First-principles data

[RPBE//rev-vdW-DF2] reaction Ru(PhEt)(chd)* + O* → Ru(cyclo[CH2CHCHCHCHCH])(PhEt)* + OH* on Ru(0001) precovered with 5.0 O per nm², 1.59 nm² cell, PhEt: ethylbenzene, chd: 1,3-cyclohexadiene: activation barrier from reactants adsorbed at infinite separation = 1.79 eV
[DFT-HSE06] silicon, complex of a Si vacancy and a F interstitial, ground-state configuration in each charge state: V_rel (q = +1, E_F = VBM) = -0.5 Å^3, relaxation volume for q = +1, E_F at the CBM = -3.4 Å^3, (dE_f/dε_∥)_min over orientations, (001) biaxial strain, tension positive, q = +1, E_F = E_VBM = -34 meV/%, (dE_f/dε_∥)_max over orientations, (001) biaxial strain, tension positive, q = +1, E_F = E_VBM = 80 meV/%, strain derivative of the defect formation energy for uniaxial stress along [110] (tensile strain positive), charge state +1, E_F at the VBM, minimum over defect orientations = -52 meV/%, max ∂E_form/∂ε for [110] uniaxial stress, tension positive, maximum taken over orientations, charge state q = +1, ε_F = VBM = 89 meV/%
[DD-PBE0 on r2SCAN geometries] interstitial Mo atom in amorphous hydrogenated silicon nitride, a-SiN:H, containing 20 at.% H, net charge +1, Fermi energy at midgap, cell average over ground-state sites (remark: not checked against measurements; the glass is a bond-switching model): E_sol vs. isolated Mo atom = -2.61 eV
[B3LYP-D4/C-PCM] transition state in the aqueous cleavage of the Hf-N bond of Hf(NH2)3-NHHf(NH2)3 (a cluster model of a nitrogen-rich nitride of Hf) by water, 3 further explicit waters, in pure water, hydrolysis; at this point: Hf-N breaks: Hf-N bond distance (bond to the leaving group) = 3.585 Å, imaginary frequency (absolute value) = 65 cm-1
[LC-ωPBE-D3(BJ)/SMD//B3LYP-D4] cleavage of the Si–F bond in SiF3-F by aqueous H3PO4, with 3 extra explicit water molecules and 1 M etchant, via an associative route (remark: this method missed its lab check; the change with temperature is unreliable): log10 of the pseudo-first-order Eyring rate constant per bond in s⁻¹ at 80 °C and 1 mol/L etchant = 4.8, log10 of the pseudo-first-order Eyring rate constant per bond in s⁻¹ at 160 °C and 1 mol/L etchant = 5.0
[RPBE//rev-vdW-DF2] reaction 33/2 Mo(s) + MoHCp(CO)3(g) → 8 Mo2C(s) + 3/2 MoO2(s) + 3 H2(g) (remark: this method missed its lab check, putting depositions too far uphill): ΔE_el for the reaction = -5.79 eV, Gibbs free energy of reaction at 200 °C and 1 bar partial pressure of each gas = -6.93 eV, Gibbs free energy of reaction at 300 °C and 1 bar partial pressure of each gas = -7.00 eV, Gibbs free energy of reaction at 400 °C and 1 bar partial pressure of each gas = -7.09 eV
[a mean-field microkinetic model on rev-vdW-DF2 (worse than guessing on published processes)] thermal ALD of Rh on Rh(111) from RhCp(CO)2, then N2H4, doses: 10 Pa for 2 s then 100 Pa for 10 s, with 5 s purges (remark: this model missed its lab check; the model has no sink for the precursor's carbon, so any that stays limits growth; no sign that the precursor is stable; rests on which adsorbates are assumed to crowd each other; the precursor may go on decomposing, so the real window may end far lower; the film may be impure; near this end, the cycles swing, perhaps falsely, and their mean is taken): atomic layer deposition window, upper temperature (scanned 50–400 °C) = 400 °C
[scalar-relativistic CCSD(T)] an isolated pair of neutral Rh and In atoms, lowest electronic state found, spin-unrestricted (remark: unlike r2SCAN's): 2M_S at R = 1 Å = 0.00, 2M_S at R = 1.2 Å = 0.00
[optB88-vdW//r2SCAN+rVV10] Cu2O(100) with 5.6 bridging OH per nm² (a model of copper's native oxide), full inhibitor layer of bis(dimethylamino)dimethylsilane (bound by SiMe2(NMe2)2 + H* → SiC4H12N* + C2H7N), 1.43 nm² cell, 1.4 molecules per nm² (remark: r2SCAN+rVV10 missed its lab check on layers' densities and losses): mean per-molecule reaction energy (ΔE) = -1.30 eV, reaction energy for returning the most weakly bound molecule to the layer = -1.38 eV
[ωB97M-V//ωB97X-D3(BJ)] InClI⁻ + Cl dissociation channel of electron attachment to an isolated InCl2I molecule (remark: not checked against measurements): thermochemical threshold at 0 K = 0.36 eV
[r2SCAN+rVV10//rev-vdW-DF2] fragmentation of adsorbed CH3CH into CH3 and CH adspecies on Si-terminated t-WSi2(112) (remark: not checked against measurements; the surface itself rearranges): surface reaction energy ΔE, each adsorbate in its own cell = -0.90 eV
[ωB97M-V//ωB97X-D3(BJ)] gaseous RuMeCl, name: chloro(methyl)ruthenium (remark: a ground state's spin is unsure): multiplicity of the electronic ground state = 5
[r2SCAN+SOC + Boltzmann transport with a constant relaxation time] La2BiO2 in I4/mmm, No. 139, relaxed using the r2SCAN functional (remark: the same calculation in r2SCAN missed its lab check on Hall coefficients for a constant mean free path; so anisotropic that a polycrystal's value can lie far from the mean; numerically unsure, as it hardly conducts in one direction): weak-field ordinary Hall coefficient at 295 K with the magnetic field along the a axis = 13.9 ×10⁻¹⁰ m³/C, low-field ordinary Hall coefficient R_H at 295 K for B ∥ c = -2.49 ×10⁻¹⁰ m³/C, orientation-averaged normal Hall coefficient at 295 K (low field, negative for n-type conduction) = 8.46 ×10⁻¹⁰ m³/C
[HSE06 on r2SCAN geometries] indium gallium oxide (amorphous, 1 In per 5 Ga), O atom (bonded to 3 Ga; 3.14 Å from the defect) at interstitial H (charge +1; as a hydroxyl; nearest metals Ga at 2.5 Å, Ga at 2.5 Å, Ga at 2.7 Å, Ga at 2.8 Å and Ga at 3.1 Å) (remark: such values missed their lab check; a learned potential made the glass): ¹⁷O quadrupolar coupling constant C_Q = 3.59 MHz
[ωB97X-D3(BJ)] gaseous InMe(OMe)⁻, singlet, anion of: methoxo(methyl)indium: indium–carbon distance (centre to ligand) = 2.292 Å, d(In–O) = 2.132 Å, θ(C–In–O) = 95 °
[PBE0-D3(BJ) on r2SCAN+rVV10 geometries] amorphous-phase La2Si2O7, reaction La-O + HF → La-F + H-O of one molecule with one La-O bond, one La–O bond (2.38 Å, chosen for a low saddle-point energy), La under attack 6-fold coordinated by O, leaving O shared by 1 Si and 2 La at 105° and 138° to the bond (remark: a learned potential made the glass): calculated gamma-point energy gap of the simulation cell before exposure to the molecule = 6.59 eV
[scalar-relativistic Hartree-Fock] chlorine–silver neutral-atom pair in isolation, lowest potential curve found, separated-atom asymptote set to zero (remark: not checked against measurements): E_int at R = 2 Å = -1.061 eV
[HSE06 on r2SCAN+rVV10 geometries] a vacancy of N at the 180° domain wall on (10-10) in wurtzite AlN, the zigzag inversion boundary IDB*, charge +3, one defect per 93 Å² of wall, wall moving held flat (remark: not checked against measurements; uncorrected for its images' field, which can attract the wall): ΔE‡ of the domain-wall step through the defect, easier direction = 2.114 eV, barrier to the wall stepping through the defect in the less favorable direction = 3.188 eV, overall activation energy for the domain wall to cross the defect, easier direction = 3.606 eV, highest overall energy barrier for domain-wall motion past the defect in the harder direction = 3.809 eV
[one-shot HSE06 on r2SCAN+rVV10 orbitals and geometries] a free-standing (100) film of 8 cation layers cut from tetragonal (P42/nmc) ZrO2, indexed on a 3.6 × 3.6 × 5.2 Å cell, with 3 NH3 taken up on each face per 37 Å² cell (remark: not checked against measurements; some molecules are loosely bound and turn easily; sensitive to the arrangement of H; the k-mesh can miss a band edge): mean ionization potential (IP) of the top and bottom surfaces = 5.55 eV, mean of the top- and bottom-surface EAs = 0.70 eV, calculated band gap (counting any surface states) = 4.9 eV
[ωB97M-V//ωB97X-D3(BJ)] gas-phase dissociation CoCl2(NHMe2)⁻ (in loosely held pieces) → CoCl2⁻ + HNMe2 (remark: not checked against measurements): reaction energy for dissociation at 0 K = 0.30 eV
[HSE06 on r2SCAN geometries] gallium zinc oxide (amorphous, 5 Ga per 1 Zn), Ga atom (bonded to 4 O; 3.91 Å from the defect) at an O vacancy holding one H (charge -1; as H on metal; the missing O was bonded to 3 Ga; nearest metals Ga at 1.5 Å, Ga at 1.7 Å, Ga at 2.1 Å, Ga at 3.2 Å and Ga at 3.4 Å) (remark: such values missed their lab check; a learned potential made the glass; metals trap two of the electrons, and in HSE06 such forms are almost never as stable as charge +1): C_Q (e²qQ/h) of ⁷¹Ga = -6.9 MHz
[HSE06-D3(BJ)//r2SCAN+rVV10] GaN(10-10), with one OH on each top Ga and one H on each top N, etch step *Ga + *OH + HCl(g) + H2O(g) → *Ga-Cl + H2O(g) + H2O(g) (HCl turning OH into H2O, with H2O as the proton's relay), 0.99 nm² cell (remark: not checked against measurements): activation barrier (from an intermediate) = 0.29 eV, energy of the transition state with respect to the infinitely separated reactants = -1.02 eV, E_a,rev (from adsorbed products) = 0.50 eV, largest forward energy span between any two states of the reaction profile, including desorption = 0.86 eV
[LAK on r2SCAN geometries] indium zinc oxide (amorphous, 2 In per 1 Zn), O atom (bonded to 3 In and 1 Zn; to 2 In and 1 Zn without the defect; 2.87 Å from the defect) at an O vacancy (charge +2; the missing O was bonded to 3 In and 1 Zn; nearest metals Zn at 1.9 Å, In at 2.1 Å, In at 2.4 Å, In at 2.9 Å and In at 3.3 Å) (remark: such values missed their lab check; a learned potential made the glass; includes a lasting rearrangement of the glass; the sign means little, as η is near 1): ¹⁷O quadrupolar coupling constant C_Q = 1.93 MHz
[DFT-r2SCAN] a-InGaZnO4 obtained at a quenching rate of 270 K ps⁻¹, O atom (bonded to 1 In and 2 Ga; 2.45 Å from the defect) at an O vacancy holding two H (charge 0; as two H on metals; the missing O was bonded to 2 In and 2 Ga; nearest metals Ga at 1.8 Å, In at 2.1 Å, Ga at 2.4 Å, In at 2.5 Å and In at 3.6 Å) (remark: not checked against measurements; a learned potential made the glass; with the core hole its sign may differ): initial-state ΔBE(O 1s) vs. the O mean in the defect-free film = 0.08 eV, O 1s BE shift (initial state only, same atom, defective minus pristine) = -0.31 eV